Calculated properties

crystal	space group	system	method	result	lab value
C15 ZrV$_{2}$	-	Nb atom occupying a Zr lattice site ($\mathrm{Nb_{Zr}}$), 1 out of 8	DFT (PBEsol)	substitution energy -0.20 eV	-
gallium telluride	R3m	-	r2SCAN+D3(BJ)	calculated band gap 0.63 eV	GaTe (layered, C2/m): band gap = 1.66 eV (300 K)